Simulation summary

An O atom (bonded to 1 In, 1 Ga and 2 Zn; 3.00 Å from the defect) at an O vacancy holding two H (charge 0; as two H on metals; the missing O was bonded to 1 In, 1 Ga and 2 Zn; nearest metals Ga at 1.8 Å, Zn at 1.8 Å, Zn at 2.5 Å, In at 2.9 Å and Zn at 3.5 Å) in a-InGaZnO (In:Ga:Zn = 1:3:6) was studied in LAK on r²SCAN geometries (remark: such values missed their lab check; a learned potential made the glass; includes a lasting rearrangement of the glass), where its quadrupole coupling C_Q of ¹⁷O equals 2.32 MHz.

Within HSE06 on r²SCAN geometries, an O atom (bonded to 1 Ga and 2 Zn; 2.76 Å from the defect) at an O vacancy (charge +2; the missing O was bonded to 1 In and 3 Zn; nearest metals In at 2.2 Å, Zn at 2.3 Å, Zn at 2.4 Å, Zn at 2.5 Å and Ga at 3.6 Å) in amorphous InGaZnO4 of low density (5.24 g/cm³) (remark: such values missed their lab check; a learned potential made the glass; includes a lasting rearrangement of the glass) is found to have a quadrupole coupling C_Q of ¹⁷O of 6.16 MHz.

Within LAK on r²SCAN geometries, an O atom (bonded to 2 Ga and 2 Zn; 3.17 Å from the defect) at an O vacancy (charge 0; the missing O was bonded to 1 In, 1 Ga and 2 Zn; nearest metals Ga at 1.5 Å, Zn at 1.5 Å, Zn at 2.3 Å, In at 2.7 Å and Ga at 3.4 Å) in a-InGaZnO (In:Ga:Zn = 1:3:2) (remark: such values missed their lab check; a learned potential made the glass; the sign means little, as η is near 1) is found to have a quadrupole coupling C_Q of ¹⁷O of -2.23 MHz.

An O atom (bonded to 2 In and 2 Zn; 3.59 Å from the defect) at an O vacancy holding two H (charge +2; as one H on metal and a hydroxyl; the missing O was bonded to 3 In; nearest metals In at 2.1 Å, In at 2.5 Å, Zn at 2.8 Å, In at 2.9 Å and Zn at 3.4 Å) in a-InGaZnO (In:Ga:Zn = 4:2:3) was studied in LAK on r²SCAN geometries (remark: such values missed their lab check; a learned potential made the glass), where its quadrupole coupling C_Q of ¹⁷O equals 1.92 MHz.

Within r²SCAN with semicore states, an O atom (bonded to 3 In and 1 Ga at 2.13 to 2.17 Å) in a-InGaZnO (In:Ga:Zn = 3:1:1) (quenched sample no. 1, free of defects) (remark: such values missed their lab check; a learned potential made the glass) is found to have a quadrupole coupling C_Q of ¹⁷O of 1.90 MHz.

An O atom (bonded to 4 In at 2.11 to 2.35 Å) (the lower in coupling of 2 such) in amorphous In-Ga-Zn oxide (In:Ga:Zn = 10:1:1) (defect-free, quenched sample 4) was studied in r²SCAN (remark: such values missed their lab check; a learned potential made the glass), where its quadrupole coupling C_Q of ¹⁷O equals 2.46 MHz and its field-gradient asymmetry η equals 0.31.

An O atom (bonded to 1 In and 2 Ga; 1.60 Å from the defect) at interstitial H (charge -1; as a hydroxyl; nearest metals Ga at 2.3 Å, In at 2.5 Å, Ga at 2.6 Å, In at 2.8 Å and Ga at 2.9 Å) in amorphous In-Ga-Zn oxide (In:Ga:Zn = 1:2:1) was studied in LAK on r²SCAN geometries (remark: such values missed their lab check; a learned potential made the glass; it may ionize in a larger cell; metals trap two of the electrons, and in HSE06 such forms are almost never as stable as charge +1; includes a lasting rearrangement of the glass), where its quadrupole coupling C_Q of ¹⁷O equals 4.37 MHz.

Within HSE06 on r²SCAN geometries, an O atom (bonded to 1 In, 1 Ga and 1 Zn; 1.89 Å from the defect) at an O vacancy holding two H (charge +2; as one H on metal and a hydroxyl; the missing O was bonded to 3 In and 1 Ga; nearest metals Ga at 1.8 Å, In at 2.3 Å, In at 2.3 Å, In at 2.3 Å and In at 3.5 Å) in amorphous In-Ga-Zn oxide (In:Ga:Zn = 5:1:3) (remark: such values missed their lab check; a learned potential made the glass) is found to have a quadrupole coupling C_Q of ¹⁷O of 4.95 MHz.